{"compound": "oxygen vacancy complexed with 2 F in the vicinity of the interface of amorphous Al2O3 with bixbyite-type In2O3(001)", "system": "1.2 Å into the amorphous Al2O3 from interface 1", "method": "r2SCAN", "remark": "one site in one model; a lower structure may be missing; not checked against measurements", "binding energy (positive if bound) relative to 2 free F atoms (Fermi level at the VBM of bixbyite In2O3) [eV]": 5.96, "binding energy (positive if bound) relative to 2 free F atoms (Fermi level at mid-gap of bixbyite In2O3) [eV]": 7.63, "binding energy (positive if bound) relative to 2 free F atoms (Fermi level at the CBM of bixbyite In2O3) [eV]": 9.29}
{"compound": "an O vacancy with added 2 F near the interface of amorphous SiO2 on amorphous InGaZnO4", "system": "3.1 Å into the amorphous InGaZnO4 from interface 2", "method": "r2SCAN", "remark": "one site in one model; not checked against measurements", "E_b relative to 2 free F atoms (positive if bound), at fixed charge q = 0 [eV]": 9.76, "passivation energy gain relative to 2 free F atoms (positive = bound), for the Fermi level at E_C in a-InGaZnO4 [eV]": 9.76}
{"compound": "an O vacancy with added 2 F near the interface of amorphous Al2O3 on amorphous InGaZnO4", "system": "0.6 Å into the amorphous Al2O3 from interface 1", "method": "HISS", "remark": "one site in one model; includes a wider rearrangement of the stack; not checked against measurements", "E_b relative to 2 free F atoms (positive if bound), at fixed charge q = 0 [eV]": 12.53}
{"compound": "an O vacancy with added 2 F near the interface of amorphous HfO2 on amorphous In2O3", "system": "5.4 Å into the amorphous HfO2 from interface 1", "method": "HISS", "remark": "one site in one model; not checked against measurements", "E_b relative to 2 free F atoms (positive if bound), at fixed charge q = 0 [eV]": 11.94}
{"compound": "O-deficient site (V_O) with 2 F added, close to the a-HfO2/a-InGa3Zn2O8 interface", "system": "0.1 Å into the amorphous HfO2 from interface 2", "method": "r2SCAN", "remark": "one site in one model; the defect moves or rebonds away from this site; a lower structure may be missing; not checked against measurements", "binding energy of 2 F relative to free atoms (positive = bound), with the Fermi level at midgap of amorphous InGa3Zn2O8 [eV]": 6.90, "passivation energy gain relative to 2 free F atoms (positive = bound), for the Fermi level at E_C in a-InGa3Zn2O8 [eV]": 8.61}